Simulation summary

LaSO [Cmce] by B3PW91 → calculated smallest direct gap 3.608 eV
tetragonal β-bismuth(III) oxide, uniaxial [110] strain of +0.5% by HSE06 → calculated smallest direct gap 2.828 eV, energy relative to the unstrained cell 0.017 meV/atom, uniaxial stress, positive in tension 0.358 GPa [expt.: unstrained Bi2O3 (β, tetragonal, P-421c): band gap 2.58 eV]
Na2ThSb2 [P-3m1], shear strain of +0.75% between the [1-100] and [11-20] directions by HISS (remark: doubtful: the k-points may have missed a band edge, or a crossing of bands) → calculated smallest direct gap 1.730 eV
Ga4B3N7 [R3m] by r2SCAN → calculated smallest direct gap 3.125 eV
SrCaAl2O5 [Cm] by sX-LDA → calculated smallest direct gap 4.611 eV, median energy of the optical transitions 11.56 eV
C6H18Si2Po [C2/c] by SG4 → calculated smallest direct gap 3.571 eV
ordered Ba0.5Sr0.5O2 [C2/m], 12 GPa by r2SCAN → calculated smallest direct gap 2.999 eV
Sc2SbPO6 [R3m] by B3LYP → calculated smallest direct gap 4.942 eV
Lu2TaNbO8 [P2], using the Gd2TaNbO8 cell parameters by HSE06 → calculated smallest direct gap 5.381 eV, median energy of the optical transitions 9.780 eV
CuHg2AlSe4 [Cm], uniaxial [001] strain of +2% by HSE06 → calculated smallest direct gap 0.610 eV
Bi3SbSe3 [P21/m] by HSE06 → calculated smallest direct gap 0.835 eV
GeSbF5 [P1] by rev-vdW-DF2 → calculated smallest direct gap 4.421 eV
POCl3 [Pmn21], at 3 GPa by r²SCAN+D3(BJ) → calculated smallest direct gap 5.174 eV
Cs2SnCl5Br [I4mm] by DD-RSH-CAM → calculated smallest direct gap 5.292 eV
LiAgCrO4 [I-4] by WC → calculated smallest direct gap 1.668 eV
CsAgCdTe2 [I-4m2] by GW (G0W0 from r²SCAN) → calculated smallest direct gap 2.021 eV, median energy of the optical transitions 5.435 eV
wurtzite-derived zinc silicon nitride, shear strain of +3% between the [001] and [100] directions by HSE06 → calculated smallest direct gap 5.156 eV, hole mass (harmonic mean over directions) 1.125 m_e, energy relative to the unstrained cell 2.965 meV/atom, shear stress 3.075 GPa
C6H8O5 [P2/c], 2 GPa by RS-DDH → calculated smallest direct gap 5.683 eV
Zn3SSeTe [Imm2], +3% strain along the [010] axis, no transverse cell relaxation by r2SCAN → calculated smallest direct gap 1.432 eV
Zr2SiGeO8 [I-4m2] by LDA → calculated smallest direct gap 4.845 eV
scheelite-type yttrium orthovanadate, uniaxial [001] strain of -3% by DD-RSH-CAM → calculated smallest direct gap 5.745 eV [expt.: unstrained YVO4 (I41/amd): optical gap 4.0 eV (absorption edge, approximate)]
Zn4S2SeTe [P3m1], uniaxial [0001] strain of -1% by PBEsol → calculated smallest direct gap 0.329 eV
InGaB2As4 [P1], -0.75% biaxial strain in the (001) plane by evGW0@r²SCAN → calculated smallest direct gap 0.667 eV
Ac2SeTeCl2 [P-3m1] by HSE06 → calculated smallest direct gap 1.653 eV, shear modulus (Hill average) 8.36 GPa, Young's modulus (Hill average) 23.77 GPa, elastic constant C11 82.09 GPa, elastic constant C12 78.76 GPa, elastic constant C13 36.02 GPa
LiScRhSb [F-43m] by PBEsol → calculated smallest direct gap 1.289 eV
hexagonal La2O3 [P-3m1], +3% shear strain between [1-100] and [0001] by HSE06 → calculated smallest direct gap 5.401 eV, energy relative to the unstrained cell 2.950 meV/atom, shear stress 1.919 GPa [expt.: La2O3 (C-form, Ia-3): optical gap 5.6 eV (film, onset of strong absorption, UV absorption edge)]
TiSiO4 [Cmmm] by r2SCAN → calculated smallest direct gap 1.493 eV
InSc2Al4N7 [R3m], +1% biaxial strain parallel to (0001) by evGW0@r²SCAN → calculated smallest direct gap 2.828 eV
NaCuI6 [P-1] by HSE06 → calculated smallest direct gap 0.929 eV, shear modulus (Hill average) 2.99 GPa, Young's modulus (Hill average) 7.57 GPa, Poisson's ratio (Hill average) 0.263, longitudinal speed of sound in a polycrystal 1.544 km/s, transverse speed of sound in a polycrystal 0.875 km/s
SrAl2P2 [P63/mmc] by LAK → calculated smallest direct gap 1.901 eV
LaAlF6 [Fm-3m], uniaxial [110] strain of -1% by HSE06 → calculated smallest direct gap 9.275 eV, energy relative to the unstrained cell 0.274 meV/atom, uniaxial stress, positive in tension -0.490 GPa
YOBr [P4/nmm], on the lattice of SbOBr by HSE06+D3 → calculated smallest direct gap 5.909 eV, hole mass (harmonic mean over directions) 0.788 m_e